optB88-vdW//rev-vdW-DF2 predicts that the reaction Mo(Cp)* → Mo* + (Cp)* on Mo(110) (remark: the same calculation in rev-vdW-DF2 missed its lab check) has an activation energy (Ea) relative to the adsorbed reactant state of 0.11 eV.

PBEsol + Landauer transport predicts that the Σ33 (714)[11-2] symmetric tilt grain boundary in CsCl-type RuAl (remark: the same calculation in r2SCAN missed its lab check on pure metals' clean boundaries; its magnetic state is unsure) has an AR of 1.03 fΩ m², a mean electron reflectance of 58.1 % and a conductance per area from the Landauer formula of 0.5663 ×10¹⁵ S/m².

transition-state theory on rev-vdW-DF2//r²SCAN+rVV10 predicts that the reaction [C5H6O2]H* + RuCpEt(CO)2 → [C5H6O2]Ru(C5H5)(CO)2* + C2H6 (RuCpEt(CO)2 = dicarbonyl(cyclopentadienyl)(ethyl)ruthenium) at a full inhibitor layer of acetylacetone (enol) (bound by Hacac → C5H7O2* + ½ H2; 2.5 per nm²) on clean (0001) surface of ruthenium (10 Pa gas pressure, 1.57 nm² cell) (remark: not checked against measurements; an upper limit; with estimated vibrations) has a lg(k/s⁻¹) for the reaction starting from the adsorbed state, 250 °C of -7.6.

r2SCAN gives interstitial H in WN (space group Pm-3m) (most stable site, H next to 6 W) a minimum H-W distance of 2.08 Å and a distance from H to the nearest ideal W lattice site of 2.05 Å.

r2SCAN predicts that one additional O atom incorporated in an amorphous Ta75Si25 matrix (single cell, highest saddle point on the lowest-barrier percolation path, Ta neighbors at 1.95, 2.00 and 2.07 Å) (remark: a learned potential made the glass) has an imaginary vibrational frequency of O in the fixed host (lowest of three modes) of 39 cm⁻¹, a frequency of the second-lowest of the three oxygen vibrational modes with the host held fixed of 437 cm-1 and an oxygen vibrational wavenumber in the fixed host (highest of three modes) of 636 cm-1.

optB86b-vdW on r²SCAN geometries gives Pt diffusion via vacancies in cubic TaC (space group Fm-3m) (replacing carbon, paired with a vacancy on the C sublattice, rich limits from elemental solids or vacancy formation energy falling to zero, secondary compounds ignored) (remark: the same calculation in r2SCAN missed its lab check; diffusion in real samples may be far faster) a Ta-rich activation energy for diffusion via equilibrium vacancies of 3.24 eV and a C-rich activation energy for diffusion via equilibrium vacancies of 3.84 eV.

HSE06 gives a Si vacancy with added 3 H near the interface of HfO2/SiO2 on Si0.75Ge0.25(001) strained to Si (3.1 Å into the Si0.75Ge0.25 from interface 1, the upper (001) face of Si0.75Ge0.25 against SiO2) (remark: one site in one model; this method missed its lab check) an a_iso (29Si, atom with the most spin, q = 0) of -297.2 MHz.

PBEsol ΔSCF on r²SCAN+rVV10 geometries predicts that an O atom (in C4H8O; bonded to C, and to Si of the surface) of reacted butanal (inserted into a surface Si-O bond) on dried amorphous SiO2, with strained, exposed Si and 1.4 free OH per nm² (coverage 0.69 per nm²) (remark: not checked against measurements; one small patch, and a learned potential made the glass; the surface is metastable, as it has a lower form; other products may be lower) has a core-level O 1s binding-energy shift (relative to O bonded to C in gaseous butanal) of -0.20 eV.

transition-state theory on rev-vdW-DF2//r²SCAN+rVV10 gives the reaction O-H* + Hf(MeCp)2Me2 → O-Hf(MeCp)2Me* + CH4 (Hf(MeCp)2Me2 = dimethylbis(methylcyclopentadienyl)hafnium) at a full inhibitor layer of (dimethylamino)trimethylsilane (bound by SiMe3(NMe2) + H* → SiC3H9* + C2H7N; 2.5 per nm²) on a-HfO2 slab with 6.7 surface OH per nm² (10 Pa gas pressure, 1.19 nm² cell) (remark: not checked against measurements; a surface atom is drawn up, over an unknown barrier; an unconfirmed saddle; one patch of a glass that a learned potential made; with estimated vibrations) a common logarithm of the net per-site reaction rate in s⁻¹ at 150 °C, competition from other reactions ignored of -23.5, a common logarithm of the net per-site reaction rate in s⁻¹ at 250 °C, competition from other reactions ignored of -19.7 and a common logarithm of the net per-site reaction rate in s⁻¹ at 350 °C, competition from other reactions ignored of -17.0.

harmonic transition-state theory on RPBE//rev-vdW-DF2 gives SiFI3* → SiI3* + F* on the Si-terminated NbSi2(10-12) surface (remark: the path may rise further; only an estimate, as no saddle converged) a lg(k_rev/s⁻¹) at 300 °C, site-normalised, unit coverages of 3.0 and a log10 of the reactive uptake coefficient per gas-surface collision at T = 300 °C of -11.8.

CCSD(T) with measured sublimation enthalpies and rev-vdW-DF2's formation energy of the solid gives the reaction TiBr4(g) + 7/2 [AlI3]2(g) + 13/2 H2(g) → Al3Ti(s) + 4 AlBrI2(g) + 13 HI(g) a ΔH_rxn(298 K) of 14.62 eV.

RPBE-D3//r²SCAN+rVV10 gives ZrCp(NMe2)3 adsorbed on Si0.5Ge0.5(100)-(2×1), with one Cl on each dimer atom (molecularly adsorbed at 0.82 per nm²) (remark: not checked against measurements; the gap nearly closes, so it's sensitive to the cell and method; one random arrangement of the alloy) an adsorption energy, defined as E(adsorbate/surface) − E(surface) − E(free adsorbate) of -0.58 eV.

r²SCAN-D4/SMD//B3LYP-D4 predicts that the aqueous cleavage of the Si-C bond of Si(OSiH3)2(OH)-CH3 (a cluster model of a low-k organosilicate) by HF (3 further explicit waters, etchant at 1 mol/L, associative path) (remark: this method missed its lab check) has a free energy of the pre-reaction complex with respect to the isolated reactants at 25 °C of 22.0 kJ mol⁻¹, a Gibbs energy change at 25 °C on going from the separated reactants to transition state 1 (Si-F formation accompanied by 2 H transfers) of 59.7 kJ mol⁻¹, a relative Gibbs energy of the intermediate adduct (25 °C, separated reactants taken as zero) of 55.9 kJ mol⁻¹, a ΔG‡(TS2) with respect to the separated reactants for Si–C scission with H transfer at 25 °C of 153.3 kJ mol⁻¹ and a relative free energy of the product complex (PC) at 25 °C, with the sum of the isolated reactants set to zero of -86.3 kJ mol⁻¹.

DD-PBE0 predicts that substitutional N on the O site in amorphous In-Ga-O (In:Ga = 1:1) (averaged across sites) (remark: a learned potential made the glass; not checked against measurements, and a related check on crystals missed; a single hole may be bound too weakly) has an Ec − ε(0/+) of 1.04 eV, an Ec − ε(-/0) of 1.22 eV, an ε(0/+) − Ev of 2.56 eV and an ε(-/0) − Ev of 2.37 eV.

LAK on r²SCAN geometries gives an O atom (bonded to 3 Ga; 2.82 Å from the defect) at interstitial H (charge +1; as a hydroxyl; nearest metals Ga at 2.4 Å, Ga at 2.4 Å, Ga at 2.7 Å, Ga at 2.8 Å and Ga at 3.2 Å) in amorphous InGaZnO_x (In/Ga/Zn molar ratio 1/2/1) (remark: such values missed their lab check; a learned potential made the glass; includes a lasting rearrangement of the glass) a C_Q (e²qQ/h) of ¹⁷O of 4.58 MHz.

r²SCAN-D4//ωB97X-D3(BJ) predicts that the fragmentation of gaseous CH2CHO into HCO and CH2⁻ upon electron capture (parent molecule: vinoxy radical) (remark: not checked against measurements) has a thermodynamic energy threshold E_thr at 0 K of 3.61 eV.

HSE06 ΔSCF predicts that an O atom (bonded to 1 H at 0.98 Å and 2 Al at 1.78 to 1.87 Å; bonded to the added H; 2.4 Å into the amorphous Al2O3 from the interface) at an O vacancy with added 2 H (charge +4; 1.1 Å into the amorphous Al2O3 from the interface) in a stack of amorphous Al2O3/amorphous InGa3Zn2O8 heterostructure (remark: atoms' shifts narrowly missed their lab check; one small model of the interface; includes a wider rearrangement of the stack; atoms move off their sites; the passivant doesn't stay bonded at the defect; includes this model's interface dipole) has an O 1s BE shift (reference: mean peak position inside the amorphous InGa3Zn2O8, defect absent) of 3.60 eV.

PBE0-D3(BJ) gives the gas-phase reaction BH2(SMe) → BH + MeSH an imaginary frequency of the transition state (absolute value) of 934 cm-1, a B-H distance of the breaking bond at the TS of 1.724 Å, a B-S distance of the breaking bond at the TS of 1.924 Å and a r‡(S···H), forming of 1.407 Å.

scalar-relativistic ωB97M-V gives an isolated neutral F–As atom pair (pair energy minus the sum of the isolated-atom energies, lowest state found) (remark: not checked against measurements) an interaction potential at an internuclear distance of 1 Å of 37.86 eV, an interaction potential at an internuclear distance of 1.1 Å of 19.28 eV, an interaction potential at an internuclear distance of 1.2 Å of 8.504 eV, an interaction potential at an internuclear distance of 1.3 Å of 2.329 eV, an interaction potential at an internuclear distance of 1.4 Å of -1.137 eV and an interaction potential at an internuclear distance of 1.5 Å of -2.999 eV.

PBE0-D3(BJ)/SMD//B3LYP-D4 gives the aqueous cleavage of the Si-H bond of Si(OSiH3)3-H (a cluster model of silicon's native oxide) by HO2⁻ (keeping its O-O bond) (microsolvated by 3 extra waters, 1 mol/L etchant, associative route) (remark: this method missed its lab check) a Gibbs free energy of activation ΔG‡ at 25 °C for the greatest climb from the reactants or any previously reached minimum of 45.2 kJ mol⁻¹ and a log10 of the pseudo-first-order Eyring rate constant per bond in s⁻¹ at 25 °C and 1 mol/L etchant of 4.9.

LAK on r²SCAN geometries gives an O atom (bonded to 1 Ga and 2 Zn; 2.62 Å from the defect) at an O vacancy (charge +2; the missing O was bonded to 2 In and 2 Zn; nearest metals Zn at 1.9 Å, Zn at 2.3 Å, In at 2.3 Å, In at 3.0 Å and Zn at 3.3 Å) in low-density amorphous InGaZnO4 (4.75 g/cm³) (remark: such values missed their lab check; a learned potential made the glass; the structure isn't a minimum in HSE06; includes a lasting rearrangement of the glass) a C_Q (e²qQ/h) of ¹⁷O of 5.16 MHz.

r²SCAN with half a core hole gives an O atom (of a hydroxyl; neighbours In at 2.11 Å (which has 5 O), In at 2.15 Å (5 O); H at 0.990 Å; 0.99 Å from the defect) at interstitial H (charge +1; as a hydroxyl; nearest metals In at 2.6 Å, In at 2.6 Å, In at 2.7 Å, In at 3.2 Å and In at 3.5 Å) in amorphous InGaZnO_x (In/Ga/Zn molar ratio 4/1/1) (broadening of 1 eV, energy axis shifted so the ZnO peak matches experiment) (remark: such values missed their lab check; a learned potential made the glass; the structure isn't a minimum in HSE06) an O K-edge XANES onset energy at σ = 0.25 Mb of 532.66 eV, an O K-edge XAS centroid (528–548 eV) of 540.00 eV, an O K-edge NEXAFS peak position (1st of 3) of 536.8 eV, an energy of the 2nd of 3 maxima in the oxygen K-edge X-ray absorption spectrum of 540.4 eV and an E_peak (O K-edge absorption, peak 3 of 3) of 545.0 eV.

ωB97M-V//ωB97X-D3(BJ) gives the gas-phase dissociation AsH(NMe2)⁺ → AsH + NMe2⁺ (remark: not checked against measurements; a ground state's spin is unsure; the ion is taken intact, though it has a lower isomer) a dissociation energy D_0 of 4.39 eV.

RPBE on rescaled r²SCAN geometries gives a self-supporting film (orientation (100), thickness 1.29 nm) of cubic NiAl (space group Pm-3m) (9 atomic layers, Al-terminated on both sides, ordered N adlayer of 6.1 atoms/nm² on the top surface) (remark: not checked against measurements) a [E(slab + n N) − E(slab) − (n/2) E(N2)]/n without ZPE of -0.63 eV.